DFT results

According to r2SCAN, the F-vacancy pair (F_O–Va_Hf) in hafnium silicate (space group I4₁/amd, tetragonal) (charge -3, Cs symmetry, local vibrational mode: the only one, mainly a stretch of Si-F, in a phonon gap) has a share of the mode's kinetic energy (on the defect's F) of 0.53, a share of the mode's kinetic energy (on a Si 1.62 Å from the defect's F) of 0.34 and an angle of the motion from the c axis (for the defect's F) of 57 degrees.
At the r2SCAN level, the N-vacancy pair (N_O–Va_La) in rhombohedral lanthanum aluminate (space group R-3c, rhombohedral) (charge +2, C1 symmetry, local vibrational mode: the 3rd highest of 3 found about its light atoms) (remark: the structure may be metastable in r2SCAN; further local modes may be missing) shows a share of the mode's kinetic energy (on an O 1.29 Å from the defect's N) of 0.43, a share of the mode's kinetic energy (on an O 1.28 Å from the defect's N) of 0.43 and a share of the mode's kinetic energy (on the defect's N) of 0.12.
At the r2SCAN level, the vacancy-H pair (Va_Al–Hᵢ) in sapphire (alumina) (charge -2, C1 symmetry, local vibrational mode: the highest of 3, mainly a stretch of O-H) shows a share of the mode's kinetic energy (on the defect's H) of 0.94, a share of the mode's kinetic energy (on an O 0.99 Å from the defect's H) of 0.06 and an angle of the motion from the c axis (for the defect's H) of 84 degrees.
According to r2SCAN, the C-C pair (C_O–C_O) in α-quartz silica (charge -1, C1 symmetry, local vibrational mode: the 2nd highest of 2, shared by the defect's C and C, in a phonon gap) has a share of the mode's kinetic energy (on the other of the defect's two C) of 0.50, a share of the mode's kinetic energy (on one of the defect's two C) of 0.20, a share of the mode's kinetic energy (on a Si 1.80 Å from the defect's C, the higher in share of 2 such) of 0.14, a share of the mode's kinetic energy (on a Si 1.82 Å from the defect's C, the higher in share of 2 such) of 0.05, a share of the mode's kinetic energy (on a Si 1.82 Å from the defect's C, the lower in share of 2 such) of 0.03 and a share of the mode's kinetic energy (on a Si 1.80 Å from the defect's C, the lower in share of 2 such) of 0.02.
According to r2SCAN, the C-Sr pair (C_O–Sr_Hf) in monoclinic hafnium oxide (charge +4, at a 3-fold site of O, C1 symmetry, local vibrational mode: the 4th highest of 4) (remark: may lie within the host's longitudinal optical band) has a share of the mode's kinetic energy (on the defect's C) of 0.68, a share of the mode's kinetic energy (on an O 1.28 Å from the defect's C, the higher in share of 2 such) of 0.10, a share of the mode's kinetic energy (on an O 1.28 Å from the defect's C, the lower in share of 2 such) of 0.09 and a share of the mode's kinetic energy (on an O 1.29 Å from the defect's C) of 0.08.
At the r2SCAN level, interstitial N next to interstitial O in diamond cubic Si (space group Fd-3m) (charge -1, Cs symmetry, local vibrational mode: the 5th highest of 5, mostly of atoms other than the defect's O and N) shows a share of the mode's kinetic energy (on a Si 1.64 Å from the defect's O) of 0.42, a share of the mode's kinetic energy (on a Si 1.74 Å from the defect's N) of 0.23 and a share of the mode's kinetic energy (on a Si 1.75 Å from the defect's N) of 0.21.
At the r2SCAN level, interstitial C in wurtzite AlN (space group P63mc) (charge -2, Cs symmetry, local vibrational mode: the 2nd highest of 2) (remark: may lie within the host's longitudinal optical band) shows a share of the mode's kinetic energy (on the defect's C) of 0.34, a share of the mode's kinetic energy (on an N 1.53 Å from the defect's C) of 0.31, a share of the mode's kinetic energy (on an Al 1.80 Å from the defect's C) of 0.10, a share of the mode's kinetic energy (on a nearby Al) of 0.06 and an angle of the motion from the c axis (for the defect's C) of 61 degrees.
According to r2SCAN, the Si-vacancy pair (Si_Ga–Va_Ga) in IGZO (space group P2/m, monoclinic) (Ga and Zn ordered in rows, charge -2, C1 symmetry, local vibrational mode: the 3rd highest of 4, mostly of atoms other than the defect's Si) has a share of the mode's kinetic energy (on an O 1.67 Å from the defect's Si) of 0.41, a share of the mode's kinetic energy (on an O 1.68 Å from the defect's Si) of 0.32, a share of the mode's kinetic energy (on an O 1.65 Å from the defect's Si) of 0.10, a share of the mode's kinetic energy (on an O 1.61 Å from the defect's Si) of 0.08 and a share of the mode's kinetic energy (on the defect's Si) of 0.07.
According to r2SCAN, Si-site vanadium neighboring a C self-interstitial in 4H-silicon carbide (4H polytype, charge -1, C3v symmetry, local vibrational mode: the only one, an asymmetric C-C-V stretch) has a share of the mode's kinetic energy (on the defect's C) of 0.71, a share of the mode's kinetic energy (on a C 1.38 Å from the defect's C) of 0.26, a share of the mode's kinetic energy (on a V 1.62 Å from the defect's C) of 0.03 and an angle of the motion from the c axis (for the defect's C) of 0 degrees.
At the r2SCAN level, the In-H pair (In_Ga–Hᵢ) in wurtzite gallium nitride (space group P6₃mc, hexagonal) (charge -1, Cs symmetry, local vibrational mode: the 3rd highest of 3) shows a share of the mode's kinetic energy (on the defect's H) of 0.94 and an angle of the motion from the c axis (for the defect's H) of 8 degrees.
At the r2SCAN level, the C-O pair (C_Si–Oᵢ) in beta-silicon nitride (charge -2, C1 symmetry, local vibrational mode: the 2nd highest of 2 found about its light atoms) (remark: further local modes may be missing; may lie within the host's longitudinal optical band) shows a share of the mode's kinetic energy (on the defect's C) of 0.47, a share of the mode's kinetic energy (on an N 1.43 Å from the defect's C) of 0.09, a share of the mode's kinetic energy (on an N 1.44 Å from the defect's C) of 0.07 and an angle of the motion from the c axis (for the defect's C) of 63 degrees.
According to r2SCAN, the Si-Sn pair (Si_Ge–Sn_Ge) in diamond-cubic germanium (at the measured lattice, charge 0, C3v symmetry, local vibrational mode: the highest of 2, 2-fold degenerate) has a share of the mode's kinetic energy (on the defect's Si) of 0.79, a share of the mode's kinetic energy (on a Ge 2.39 Å from the defect's Si, the highest in share of 3 such) of 0.07, a share of the mode's kinetic energy (on a Ge 2.39 Å from the defect's Si, the 2nd highest in share of 3 such) of 0.07 and a share of the mode's kinetic energy (on a Ge 2.39 Å from the defect's Si, the 3rd highest in share of 3 such) of 0.07.
According to r2SCAN, the As-Be pair (As_Ga–Be_Ga) in zincblende gallium arsenide (charge -1, Cs symmetry, local vibrational mode: the 2nd highest of 3) has a share of the mode's kinetic energy (on the defect's Be) of 0.93, a share of the mode's kinetic energy (on an As 2.29 Å from the defect's Be, the higher in share of 2 such) of 0.03, a share of the mode's kinetic energy (on an As 2.29 Å from the defect's Be, the lower in share of 2 such) of 0.03 and an angle of the motion from a ⟨110⟩ direction (for the defect's Be) of 6 degrees.
At the r2SCAN level, Ga-site P in β-gallium oxide (space group C2/m, monoclinic) (charge +2, at a 4-fold site of Ga, Cs symmetry, local vibrational mode: the 3rd highest of 4) shows a share of the mode's kinetic energy (on the defect's P) of 0.41, a share of the mode's kinetic energy (on an O 1.55 Å from the defect's P, the higher in share of 2 such) of 0.26, a share of the mode's kinetic energy (on an O 1.55 Å from the defect's P, the lower in share of 2 such) of 0.12, a share of the mode's kinetic energy (on an O 1.57 Å from the defect's P) of 0.09 and a share of the mode's kinetic energy (on an O 1.56 Å from the defect's P) of 0.06.
According to r2SCAN, the O-Si pair (O_As–Si_Al) in zincblende aluminum arsenide (space group F-43m, cubic) (charge +1, C3v symmetry, local vibrational mode: the 4th highest of 5, in a phonon gap) has a share of the mode's kinetic energy (on the defect's Si) of 0.59, a share of the mode's kinetic energy (on an As 2.37 Å from the defect's Si, the highest in share of 3 such) of 0.10, a share of the mode's kinetic energy (on an As 2.37 Å from the defect's Si, the 2nd highest in share of 3 such) of 0.10, a share of the mode's kinetic energy (on an As 2.37 Å from the defect's Si, the 3rd highest in share of 3 such) of 0.10 and an angle of the motion from a ⟨111⟩ direction (for the defect's Si) of 0 degrees.
According to r2SCAN, the H-H pair (Hᵢ–Hᵢ) in monoclinic zirconia (space group P2₁/c, monoclinic) (charge 0, C1 symmetry, local vibrational mode: the 2nd highest of 4, a rattling of H2 mixed with its rotation, which is far from harmonic) has a share of the mode's kinetic energy (on the other of the defect's two H) of 0.96 and a share of the mode's kinetic energy (on one of the defect's two H) of 0.02.
At the r2SCAN level, the Al-H pair (Al_Ti–Hᵢ) in anatase titanium dioxide (space group I4₁/amd, tetragonal) (charge 0, C1 symmetry, local vibrational mode: the 2nd highest of 2, a bend or wag of H across its bond to O) shows a share of the mode's kinetic energy (on the defect's H) of 0.85, a share of the mode's kinetic energy (on an O 0.98 Å from the defect's H) of 0.05 and an angle of the motion from the c axis (for the defect's H) of 83 degrees.
At the r2SCAN level, In-site Si in bixbyite indium oxide (charge +1, S6 symmetry, local vibrational mode: the highest of 3 found about its light atoms, mostly of atoms other than the defect's Si) (remark: further local modes may be missing) shows a share of the mode's kinetic energy (on an O 1.86 Å from the defect's Si, the highest in share of 6 such) of 0.16, a share of the mode's kinetic energy (on an O 1.86 Å from the defect's Si, the 2nd highest in share of 6 such) of 0.16, a share of the mode's kinetic energy (on an O 1.86 Å from the defect's Si, the 3rd highest in share of 6 such) of 0.16, a share of the mode's kinetic energy (on an O 1.86 Å from the defect's Si, the 4th highest in share of 6 such) of 0.16, a share of the mode's kinetic energy (on an O 1.86 Å from the defect's Si, the 5th highest in share of 6 such) of 0.16 and a share of the mode's kinetic energy (on an O 1.86 Å from the defect's Si, the 6th highest in share of 6 such) of 0.16.
At the r2SCAN level, B at an interstitial site in zincblende SiGe (an ordered alloy, charge +1, C3v symmetry, local vibrational mode: the highest of 3 found about its light atoms) (remark: the structure may be metastable in r2SCAN; further local modes may be missing) shows a share of the mode's kinetic energy (on the defect's B) of 0.87, a share of the mode's kinetic energy (on a Si 2.02 Å from the defect's B) of 0.11 and an angle of the motion from a ⟨111⟩ direction (for the defect's B) of 0 degrees.
At the r2SCAN level, the H-H pair (Hᵢ–Hᵢ) in 2H-tungsten disulfide (space group P6₃/mmc, hexagonal) (2H polytype, at the measured lattice, charge 0, C2h symmetry, local vibrational mode: the 2nd highest of 5, mainly a rattling of the whole H2 molecule) shows a share of the mode's kinetic energy (on the other of the defect's two H) of 0.47, a share of the mode's kinetic energy (on one of the defect's two H) of 0.47 and an angle of the motion from the c axis (for the other of the defect's two H) of 7 degrees.
According to r2SCAN, a P self-interstitial in zincblende gallium phosphide (space group F-43m, cubic) (charge +1, Cs symmetry, local vibrational mode: the highest of 6 found about its light atoms) (remark: further local modes may be missing) has a share of the mode's kinetic energy (on the defect's P) of 0.50, a share of the mode's kinetic energy (on a P 2.19 Å from the defect's P, the higher in share of 2 such) of 0.24, a share of the mode's kinetic energy (on a P 2.19 Å from the defect's P, the lower in share of 2 such) of 0.23 and an angle of the motion from a ⟨110⟩ direction (for the defect's P) of 0 degrees.
At the r2SCAN level, the vacancy-H pair (Va_In–Hᵢ) in zincblende indium phosphide (space group F-43m, cubic) (charge -2, C3v symmetry, local vibrational mode: the 2nd highest of 3, a bend or wag of H across its bond to P, 2-fold degenerate) shows a share of the mode's kinetic energy (on the defect's H) of 0.94 and a share of the mode's kinetic energy (on a P 1.42 Å from the defect's H) of 0.06.